DFT results

- Y2BiTe (R-3m), Se_Te, substitution level 1/7: r²SCAN near-Fermi-level density of states (DOS, window half-width ≈ 0.4 eV) 0.413 states/eV per atom
- D019 Ti3Sn, In_Sn, substitution level 1/6: PBEsol near-Fermi-level density of states (DOS, window half-width ≈ 0.4 eV) 1.201 states/eV per atom
- tetra-auricupride (AuCu), Ti_Cu, substitution level 1/16: PBEsol near-Fermi-level density of states (DOS, window half-width ≈ 0.4 eV) 0.354 states/eV per atom
- PtBiSe (P2_13), W_Bi, substitution level 1/8: PBEsol near-Fermi-level density of states (DOS, window half-width ≈ 0.4 eV) 0.450 states/eV per atom
- infinite-layer CaCuO2, Ge_Cu, substitution level 1/8: HSE06 near-Fermi-level density of states (DOS, window half-width ≈ 0.4 eV) 0.103 states/eV per atom
- Ta2Nb4CN5 (P-6m2): r²SCAN near-Fermi-level density of states (DOS, window half-width ≈ 0.4 eV) 0.280 states/eV per atom
- Pt2Al3 (P-3m1), Nb_Al (6-fold site), substitution level 1/18: HISS near-Fermi-level density of states (DOS, window half-width ≈ 0.4 eV) 0.174 states/eV per atom
- enargite-type Cu3SbS4, Si_Cu (site 1 of 2), substitution level 1/12: HSE06 near-Fermi-level density of states (DOS, window half-width ≈ 0.4 eV) 0.116 states/eV per atom
- perovskite LiNiH3: PBEsol near-Fermi-level density of states (DOS, window half-width ≈ 0.4 eV) 0.154 states/eV per atom
- Ta2MoSi2C5 (P3m1), Ga_Si (site 1 of 2), substitution level 1/8: optB86b-vdW near-Fermi-level density of states (DOS, window half-width ≈ 0.4 eV) 0.411 states/eV per atom
- Y3NiIn2Ga3 (P31m), Cd_Ga, substitution level 1/9: r²SCAN near-Fermi-level density of states (DOS, window half-width ≈ 0.4 eV) 0.357 states/eV per atom
- Ba2LaRhO6 (Fm-3m), S substituting for O, 1 in 18: r²SCAN near-Fermi-level density of states (DOS, window half-width ≈ 0.4 eV) 0.254 states/eV per atom, spin polarization near the Fermi level -86.12 %, net spin magnetisation per cell 6 Bohr magnetons, maximum spin magnetic moment on a single atom 1.044 Bohr magnetons
- ZnCuSn2O6 (R3): MS2 near-Fermi-level density of states (DOS, window half-width ≈ 0.4 eV) 0.258 states/eV per atom, spin polarization near the Fermi level -99.54 %, maximum spin magnetic moment on a single atom 0.707 Bohr magnetons
- HfPd14Ag (P4/mmm), V_Pd^× (site 1 of 5), 32-atom simulation cell: PBEsol near-Fermi-level density of states (DOS, window half-width ≈ 0.4 eV) 1.079 states/eV per atom
- MgHf4S8 (C2/m): r²SCAN+SOC near-Fermi-level density of states (DOS, window half-width ≈ 0.4 eV) 0.341 states/eV per atom
- MgYAuCu (F-43m), Pd_Au, substitution level 1/8: PBEsol near-Fermi-level density of states (DOS, window half-width ≈ 0.4 eV) 0.595 states/eV per atom